transition-state theory on HSE06-D3(BJ)//r²SCAN+rVV10 run on amorphous Si3N4 with 4.3 NH2 and 4.3 NH per nm², reaction [C2H3O2]* + MoO2Cl2 → Cl* + [C2H3O2]MoO2Cl at a full inhibitor layer of acetic acid (bound by AcOH + NH2* → C2H3O2* + NH3; 4.3 per nm²), 1.16 nm² cell, gas at 10 Pa (remark: not checked against measurements; from a constrained structure, not a true saddle; its edge-sharing tetrahedra may be unusually reactive; one patch of a glass that a learned potential made; the slab has a lower form; with estimated vibrations) finished: log10[k(400 °C)/s⁻¹] for the adsorbed precursor state reacting = -2.8
transition-state theory on optB88-vdW//r²SCAN+rVV10 run on amorphous SiO2 with 4.1 OH/nm², reaction O-H* + MoCl5 → O-MoCl4* + HCl at a full inhibitor layer of CF3COOH (bound by CF3COOH + OH* → C2O2F3* + H2O; 3.4 per nm²), supercell area 1.45 nm², p_gas = 10 Pa (remark: not checked against measurements; a higher saddle may lie on the way; one patch of a glass that a learned potential made; the slab has a lower form; with estimated vibrations) finished: log10[k(400 °C)/s⁻¹] for the adsorbed precursor state reacting = -4.7
transition-state theory on HSE06-D3(BJ)//r²SCAN+rVV10 run on amorphous HfO2 with 6.7 OH/nm², reaction O-[C3H9Si]* + HfCpCl3 → O-Hf(C5H5)Cl2* + [C3H9Si]Cl (HfCpCl3 = trichloro(cyclopentadienyl)hafnium) at a full inhibitor layer of (dimethylamino)trimethylsilane (bound by SiMe3(NMe2) + H* → SiC3H9* + C2H7N; 2.5 per nm²), less one molecule per cell,, supercell area 1.19 nm², p_gas = 10 Pa (remark: not checked against measurements; one patch of a glass that a learned potential made; with estimated vibrations) finished: log10[k(250 °C)/s⁻¹] for the adsorbed precursor state reacting = -10.0
transition-state theory on HSE06-D3(BJ)//r²SCAN+rVV10 run on amorphous Al2O3 with 7.2 OH per nm², reaction Mo(cht)(CO)3 → Mo(cht)(CO)2* + CO (Mo(cht)(CO)3 = tricarbonyl(cycloheptatriene)molybdenum) at a full inhibitor layer of ethanol (bound by EtOH + OH* → C2H5O* + H2O; 5.4 per nm²), less one molecule per cell,, 1.11 nm² cell, gas at 10 Pa (remark: not checked against measurements; from a constrained structure, not a true saddle; one patch of a glass that a learned potential made; the slab has a lower form; with estimated vibrations) finished: log10[k(250 °C)/s⁻¹] for the adsorbed precursor state reacting = -19.3
transition-state theory on rev-vdW-DF2//r²SCAN+rVV10 run on clean TiN(100), reaction Mo(PhEt)2 → Mo(PhEt)* + PhEt* (Mo(PhEt)2 = bis(ethylbenzene)molybdenum), supercell area 1.16 nm², p_gas = 10 Pa (remark: this method missed its lab check on sticking probabilities; from a constrained structure, not a true saddle; with estimated vibrations) finished: log10[k(250 °C)/s⁻¹] for the adsorbed precursor state reacting = 1.5
transition-state theory on rev-vdW-DF2//r²SCAN+rVV10 run on pristine Ru(0001), reaction [C2H3O2]* + HfI4 → I* + [C2H3O2]HfI3* at a full inhibitor layer of acetic acid (bound by AcOH → C2H3O2* + ½ H2; 7.6 per nm²), supercell area 1.57 nm², p_gas = 10 Pa (remark: not checked against measurements; with estimated vibrations) finished: log10[k(250 °C)/s⁻¹] for the adsorbed precursor state reacting = -5.9
transition-state theory on optB88-vdW//r²SCAN+rVV10 run on pristine W(110), reaction HfCp(NMe2)3 → Hf(C5H5)(NMe2)2* + NMe2* (HfCp(NMe2)3 = (cyclopentadienyl)tris(dimethylamido)hafnium) at a full inhibitor layer of butanoic acid (bound by nPrCOOH → C4H7O* + O* + ½ H2; 4.0 per nm²), supercell area 1.48 nm², p_gas = 10 Pa (remark: not checked against measurements; from a constrained structure, not a true saddle; with estimated vibrations) finished: log10[k(250 °C)/s⁻¹] for the adsorbed precursor state reacting = -23.9